Computed values

Q: What does LAK give for BrN3Pb in P21/m, #11 (in the PbN3Cl lattice)?
A: The median optical transition energy E_med is 5.830 eV.

Q: What does PBEsol give for Cu2STe in Cmc21, #36?
A: The atomic volume is 19.7 Å³ per atom.

Q: What does r2SCAN+rVV10 give for Pb3O4 in Pbam (-0.5% uniaxial strain along [100])?
A: The m_e* is 0.55 m0.

Task: estimate the HSEsol+SOC result for CaO6Pb2Ti in F-43m, #216.
Answer: threshold energy for strong absorption (10 per micrometer) 4.604 eV, spectral reflectance at 589 nm 16.15 %, n at 589 nm 2.344, absorption index k at 589 nm 0.000, n at 193 nm 2.484 and absorption index k at 193 nm 1.640

Task: estimate the revTPSS result for MgSc2Ir in P4/mmm.
Answer: ΔE_f -0.52 eV/atom

Task: estimate the WC result for AuNiPd6 in P4/mmm, #123 (spin-polarized, FM).
Answer: DOS within ~0.4 eV of E_F 1.469 states/eV per atom, spin polarisation in the vicinity of the Fermi level -26.60 % and largest atomic spin magnetic moment 0.867 Bohr magnetons

Task: estimate the AM05 result for CaYSe2 in P63/mmc.
Answer: DOS within ~0.2 eV of E_F 0.373 states/eV per atom and total-energy difference E − E_R-3m 46.41 meV atom⁻¹

Q: What does r²SCAN give for OSr2Te in P4/nmm, #129 (at 6 GPa)?
A: The m_e* is 0.33 m0.

Q: What does optB88-vdW give for Cs3RbSe2 in P-4m2, #115 (in the Cs3RbS2 lattice)?
A: The calculated E_g is 1.70 eV.

Task: estimate the HSE06 result for CdMg3O4 in Cmmm, #65.
Answer: calculated E_g 4.02 eV

Task: estimate the LDA result for Al2GeMn in Cmcm, #63 (collinear AFM, moments changing sign from one (001) plane to the next).
Answer: magnetic moment per atom 0.00 Bohr magnetons per atom

Task: estimate the r²SCAN result for B11 AuTi in P4/nmm, #129 (+0.8% strain applied along the [001] axis).
Answer: mean transverse normal strain -0.314 %